formula & symmetry & system & theory & remark & result \\
\hline
Tl2Cu2S3 & Pnma & (001) surface & DFT-r2SCAN & may be polar & surface formation energy 0.26 J/m2 \\
Ta$_{2}$Zn$_{3}$O$_{8}$ & C2/c, monoclinic & (001) surface, slab: large & the study of adsorption in HSE06 (starting from r2SCAN's structures) & - & energy of adsorption of OH from the Heyd–Scuseria–Ernzerhof (HSE06) functional 1.84 eV \\
Hf15MoO32 & P1 & - & DFT-r2SCAN & - & heat of formation -3.68 eV per atom \\
Fe$_{3}$MnSi$_{4}$ & R3, rhombohedral & (10-11) surface & DFT-r2SCAN & - & r2SCAN-calculated hydrogen adsorption energy ΔE_H -0.253 eV \\